DFT results

crystal  symmetry  system  theory  remark  result  experimental value
Heusler Fe₂GaV  -  -0.75% equibiaxial strain in (001)  r²SCAN+SOC  -  strain energy 1.873 meV/atom; ⟨σ∥⟩ (tension positive) -3.546 GPa  -
CsIrS₂  R3m  -  LDA  -  volume 21 Å³/atom  -
ordered Al₂Se₁.₅S₁.₅  Cm  +0.5% uniaxial strain parallel to [001]  HSE06+D3(BJ)  -  volume 20 Å³/atom  -
AgCaSb  F4̄3m  -  PBEsol  -  bulk modulus K 57 GPa  -
C₄HfNb₂Ta  Pmmm  -  PBEsol  -  Debye temperature ΘD from the average sound velocity 653.4 K  -
hexagonal Pd2Ge  P-62m  -  rev-vdW-DF2  -  density of states within about 0.2 eV of the Fermi energy 0.226 states/eV per atom  -
HfNiSi  I4/mmm  -  MS2  -  theoretical band gap 0.0 eV  -
CoCuZr₄  Cmmm  -  r²SCAN  -  lowest zone-center optical phonon frequency (negative if imaginary) 73.52 cm^-1  -
CuLa₂LiZn₄  Amm2  -  PET-MAD-S 1.6 (machine-learned potential)  -  formation enthalpy -0.3 eV per atom  -
Mo₂W  P1̄  -1.5% equibiaxial strain in (010)  HISS  -  density of states within about 0.2 eV of the Fermi energy 0.338 states/eV per atom; strain energy 12.80 meV/atom; ⟨σ∥⟩ (tension positive) -8.636 GPa  -
Ni₄PbSc  Cmmm  at the lattice parameters of ScNi₄Ga  HSE03  -  theoretical band gap 0.0 eV  -
InGa5As6  P-4m2  -  PBEsol  without LO-TO splitting  highest optical phonon frequency at Γ 271 cm^-1  -
CeCuGe  P63/mmc  -  PET-OMat-S (machine-learned potential)  -  lowest zone-center optical phonon frequency (negative if imaginary) 55.82 cm^-1  -
AgH₆IrK₂  P3̄m1  -  PBEsol0+SOC  -  volume 15 Å³/atom  -
K₃La₂Te₆Y  C2/m  -  PBEsol  -  calculated density 4.729 g/cm^3; average nearest-neighbour interatomic distance 3.203 Å; lattice parameter a 7.914 Å; b-axis length 13.71 Å; cell parameter along the c axis 8.510 Å; β angle of the conventional unit cell 108.1 °  -
α-tellurium(IV) oxide  -  -1.2% uniaxial strain parallel to [100]  HSE12s+SOC  -  theoretical band gap 4.2 eV  unstrained TeO2 (α, P41212): optical gap 3.75 eV
MgAlSiN3  P21  -  r²SCAN  -  formation enthalpy -1.5 eV per atom  -
titanium(IV) oxide  C2/m  -  PET-OMat-S (machine-learned potential)  -  lowest zone-center optical phonon frequency (negative if imaginary) 132.0 cm^-1  -
SeTe₂  R3m  -1.2% equibiaxial strain in (0001)  GW (G0W0 from HSE06)  -  theoretical band gap 0.8 eV  -
BaCaHg2Al2  P-3m1  -  r²SCAN  without LO-TO splitting  highest optical phonon frequency at Γ 253 cm^-1  -
1T-vanadium(IV) telluride  -  strained +2.25% in shear between [11̄00] and [112̄0]  r²SCAN+D3(BJ)  -  lowest zone-center optical phonon frequency (negative if imaginary) 102.4 cm^-1  -
ordered Hf₀.₂₅Zr₀.₂₅Ti₀.₅TaGe  Amm2  -  HSE06  doubtful: the cell and its end members may not have kept one structure  mixing enthalpy with respect to I4mm HfTiTa₂Ge₂ and I4mm ZrTiTa₂Ge₂ 0.062 meV/atom  -
1T-HfS2  P-3m1  -  HSE06+D3(BJ)  -  theoretical band gap 1.9 eV  band gap 1.96 eV
CaCuF₆  R3̄  +0.8% equibiaxial strain in (0001)  PBEsol  without LO-TO splitting  highest optical phonon frequency at Γ 551 cm^-1  -
L10 IrMn  P4/mmm  +0.75% uniaxial strain along [001]  PBEsol  -  density of states within about 0.4 eV of the Fermi energy 0.987 states/eV per atom; highest Γ-point phonon frequency of the simulation cell 287.6 cm^-1; largest atomic spin magnetic moment 2.000 μ_B; strain energy 0.814 meV/atom; axial stress under uniaxial loading (tensile positive) 2.526 GPa  -
Lu3O4Br  P4/mmm  -  HSE06  -  theoretical Eg^dir 2.982 eV  -
monoclinic wolframite scandium orthoniobate  -  -  SevenNet-l3i5 (machine-learned potential)  -  formation enthalpy -3.0 eV per atom  -
Cs₂F₅Zn  P4/mmm  -  SevenNet-l3i5 (machine-learned potential)  -  volume 23 Å³/atom  -
ordered Rb₀.₅K₀.₅CaSb  P4mm  -  LDA  doubtful: it includes the strain energy of another functional's geometry  formation enthalpy -0.8 eV per atom  -
Mg2Zn2S3Te  Cmmm  -  PET-OMat-S (machine-learned potential)  -  Hill shear modulus 34.50 GPa; Young's modulus (Voigt–Reuss–Hill average) 88.67 GPa; ν_VRH 0.285; aggregate compressional wave velocity VP 5.147 km s⁻¹; transverse sound velocity vt of the polycrystalline aggregate 2.823 km s⁻¹; Debye temperature ΘD from the average sound velocity 349.1 K  -
SrAlLaIn  P4mm  -  PBEsol  doubtful  ⟨vF⟩ 3.627 10⁵ m/s  -
HfN₆Zr₅  P4/mmm  -  PET-OMat-S (machine-learned potential)  -  Hill shear modulus 128.9 GPa; Young's modulus (Voigt–Reuss–Hill average) 327.8 GPa; c11 404.6 GPa; c12 199.3 GPa; c13 116.9 GPa; c33 473.8 GPa  -